DFT results

Fe2Pt5Zn (I4/mmm), no spin | WC | density of states within about 0.4 eV of the Fermi level 1.411 states/eV per atom
monoclinic C2H8BrN (C2/m) | HSE06+BSE | binding energy of the lowest direct exciton 1.404 eV | energy of the lowest bright exciton 4.895 eV | refractive index at 589 nm with excitons 1.793